DFT results

Task: estimate the r²SCAN+rVV10 result for ReSb7Te16F48 (P1).
Answer: heat of formation -1.99 eV atom⁻¹

Task: estimate the r²SCAN result for ZrMg$_{31}$C$_{48}$ (#8).
Answer: heat of formation 0.11 eV atom⁻¹